DFT results

1. surface reaction CH3CHCHC(a) → CH2CHCHC(a) + H(a) on the Si termination of HfSi(210) (unit cell axes b < c < a): rev-vdW-DF2 (remark: this method missed its lab check) barrier height from the adsorbed reactant to the transition state 0.86 eV
2. reaction MoH2(EtCp)2* → MoH2(EtCp)* + (EtCp)* on Mo(110) precovered with 9.1 H per nm², surface cell area 1.75 nm²: optB88-vdW//rev-vdW-DF2 (remark: the same calculation in rev-vdW-DF2 missed its lab check on clean surfaces' barriers; an adsorbate's ring lies on the surface, and has nearly left its metal; only an estimate, as no saddle converged) barrier height from the adsorbed reactant to the transition state 0.44 eV
3. reaction Cu(Me-amd)* → Cu* + Me-amd* on Al/Cu-terminated η2-CuAl(001) (axes b < c < a), Me-amd: N,N'-dimethylacetamidinate: rev-vdW-DF2 (remark: this method missed its lab check) barrier height from the adsorbed reactant to the transition state 0.45 eV, E_TS − E(gas-phase reactant) -4.06 eV
4. reaction Ru(Me-amd)2(CO)2* → Ru(Me-amd)(CO)2* + Me-amd* on Al-terminated RuAl(100) precovered with 13.6 H per nm², 1.61 nm² cell, Me-amd: N,N'-dimethylacetamidinate: r2SCAN+rVV10//rev-vdW-DF2 (remark: the same calculation in rev-vdW-DF2 missed its lab check on clean surfaces' barriers; the barrier may be far too high, as the path may not begin at the reactant's lowest pose; DFT didn't follow the whole path) barrier height from the adsorbed reactant to the transition state 1.19 eV
5. reaction RhO(Cp)* → RhO* + (Cp)* on Rh(100): RPBE//rev-vdW-DF2 (remark: a bond is so stretched that an adsorbate may be little more than its pieces) barrier height from the adsorbed reactant to the transition state 0.71 eV
6. reaction Ir(C2H4)(acac)* → Ir(acac)* + C2H4* on Ir(100), acac: acetylacetonate: r2SCAN+rVV10//rev-vdW-DF2 (remark: the same calculation in rev-vdW-DF2 missed its lab check) barrier height from the adsorbed reactant to the transition state 1.32 eV
7. the reaction Al(C2H5)* → Al* + C2H5* on Al-terminated D023-ZrAl3(110): optB88-vdW//rev-vdW-DF2 (remark: the same calculation in rev-vdW-DF2 missed its lab check) barrier height from the adsorbed reactant to the transition state 0.79 eV
8. the reaction AlClI2* → AlI2* + Cl* on Al-terminated Ni2Al3(10-11): optB88-vdW//rev-vdW-DF2 (remark: the same calculation in rev-vdW-DF2 missed its lab check) barrier height from the adsorbed reactant to the transition state 0.42 eV, E_TS − E(gas-phase reactant) -2.52 eV
9. reaction Hf(cyclo[CCHCHCHCH])(NH)Cl* → Hf(NH)Cl* + cyclo[CCHCHCHCH]* on Hf/N-terminated HfN(100): optB88-vdW//rev-vdW-DF2 (remark: the same calculation in rev-vdW-DF2 missed its lab check; the saddle has no imaginary mode on a rigid slab; a much lower path may exist; DFT didn't follow the whole path) barrier height from the adsorbed reactant to the transition state 2.27 eV
10. surface decomposition of Ru(C6H6)(1,3-cyclohexadiene)* to Ru(cyclo[CCHCHCHCHCH])(1,3-cyclohexadiene)* + H* on Ru(10-15) bearing 5.9 NH per nm², 1.69 nm² cell, chd: 1,3-cyclohexadiene: RPBE//rev-vdW-DF2 (remark: the layer rearranges into a higher form than its reference, and a lower one may exist; the search may have missed a lower arrangement of the layer; the reactant is unbound in this method, so this means little) barrier height from the adsorbed reactant to the transition state 0.83 eV
11. the reaction Cu(dmap)2* → Cu(CH3N(CH3)CH2CH(CH2)O)(dmap)* + H* on Al-terminated θ-CuAl2(001) precovered with 21.9 Cu per nm², 1.83 nm² cell, dmap: 1-dimethylamino-2-propoxide: r2SCAN+rVV10//rev-vdW-DF2 (remark: the same calculation in rev-vdW-DF2 missed its lab check on clean surfaces' barriers; the surface itself rearranges; a bond is so stretched that an adsorbate may be little more than its pieces; the layer has a lower arrangement that the search missed; the layer is metastable) barrier height from the adsorbed reactant to the transition state 1.73 eV
12. elementary step CH2C(CH)NCCHN* → CH2C(C)NCCHN* + H* at the Co/Si-terminated (110) surface of CoSi2: RPBE//rev-vdW-DF2 barrier height from the adsorbed reactant to the transition state 1.72 eV
13. hydrogen transfer from adsorbed SiHI3 to the Si-terminated (10-11) surface of hexagonal MoSi2 to form adsorbed SiI3: rev-vdW-DF2 (remark: this method missed its lab check; the saddle is mainly another motion than the bond's breaking; further bonds break past the saddle) barrier height from the adsorbed reactant to the transition state 0.12 eV, E_TS − E(gas-phase reactant) -0.58 eV
14. formation of AlI2* and I* from AlI3* on the Al/Ni-terminated NiAl(110) slab with CH2CHCH2 preadsorbed at a surface density of 3.2 nm⁻², surface cell area 0.94 nm²: optB88-vdW//rev-vdW-DF2 (remark: the same calculation in rev-vdW-DF2 missed its lab check on clean surfaces' barriers; the layer rearranges into a higher form than its reference, and a lower one may exist; the surface itself rearranges) barrier height from the adsorbed reactant to the transition state 0.39 eV
15. elementary step Mo(OH)Cl4* + * → MoCl4* + OH* on Si-terminated Mo5Si3(110): RPBE//rev-vdW-DF2 barrier height from the adsorbed reactant to the transition state 0.19 eV
16. decomposition of SiH3CH3* to SiH2CH3* + H* over silicon-terminated TaSi2(10-12) with preadsorbed chlorine (9.2 atoms/nm²), surface cell area 1.53 nm²: r2SCAN+rVV10//rev-vdW-DF2 (remark: the same calculation in rev-vdW-DF2 missed its lab check on clean surfaces' barriers; the surface itself rearranges; the layer has a lower arrangement that the search missed; the layer rearranges into a higher form than its reference, and a lower one may exist; may include a further rebuilding of the surface; the layer is metastable) barrier height from the adsorbed reactant to the transition state 1.00 eV
17. elementary step CH3CHOH* + * → CH3CHO* + H* on Ni(111): optB88-vdW//rev-vdW-DF2 (remark: the same calculation in rev-vdW-DF2 missed its lab check) barrier height from the adsorbed reactant to the transition state 0.71 eV
18. MoF6* → MoF5* + F* step on Mo3Si(110) with Si termination and 14.8 F per nm² preadsorbed, surface cell area 1.35 nm²: rev-vdW-DF2 (remark: this method missed its lab check on clean surfaces' barriers; the surface itself rearranges; the layer has a lower arrangement that the search missed; the saddle has no imaginary mode on a rigid slab; the layer rearranges into a higher form than its reference, and a lower one may exist; may include a further rebuilding of the surface) barrier height from the adsorbed reactant to the transition state 0.57 eV